According to r²SCAN with a full core hole, an O atom (neighbours In at 2.10 Å (which has 6 O), In at 2.19 Å (5 O), In at 2.21 Å (5 O), In at 2.27 Å (6 O)) in amorphous In-Zn oxide (In:Zn = 5:1) (defect-free, quenched sample 7, 1 eV broadening, energy scale calibrated to ZnO's measured peak) (remark: such values missed their lab check; a learned potential made the glass) has an onset energy of the oxygen K-edge NEXAFS spectrum at the 0.25 Mb level of 531.40 eV, an O K-edge XAS centroid (528–548 eV) of 538.62 eV, an energy of the 1st of 3 peaks in the oxygen K-edge X-ray absorption spectrum of 532.8 eV, an O K-edge XAS peak position (peak 2 of 3) of 540.0 eV and an energy of the 3rd of 3 peaks in the O K-edge XAS spectrum of 543.4 eV.

According to LAK with a full core hole on r²SCAN geometries, an O atom (neighbours Ga at 1.79 Å (which has 4 O), Zn at 2.02 Å (4 O), In at 2.10 Å (6 O)) in low-density a-InGaZnO₄ model with ρ = 5.53 g·cm⁻³ (no defects, quench #8, broadening = 1 eV, energy calibrated to expt. ZnO peak) (remark: such values missed their lab check; a learned potential made the glass) has an onset energy of the oxygen K-edge NEXAFS spectrum at the 0.25 Mb level of 532.16 eV, an O K-edge XAS centroid (528–548 eV) of 538.49 eV, an energy of the 1st of 3 peaks in the oxygen K-edge X-ray absorption spectrum of 534.3 eV, an O K-edge XAS peak position (peak 2 of 3) of 538.9 eV and an energy of the 3rd of 3 peaks in the O K-edge XAS spectrum of 545.5 eV.